Calculated properties

thermal ALD of HfSi on Si-terminated HfSi(210) (axes b < c < a) from HfCp2Cl2, then SiH3Cl, doses: 10 Pa for 2 s then 100 Pa for 10 s, with 5 s purges / a mean-field microkinetic model on optB88-vdW//rev-vdW-DF2 (worse than guessing on published processes) (remark: this model missed its lab check; the model has no sink for the precursor's carbon, so any that stays limits growth; no growth of HfSi, with solid SiC favoured; that may be false, as this functional puts deposition too far uphill) / net Hf growth per cycle (400 °C): 0.00 atoms/nm² / net Si growth per cycle (400 °C): 0.00 atoms/nm²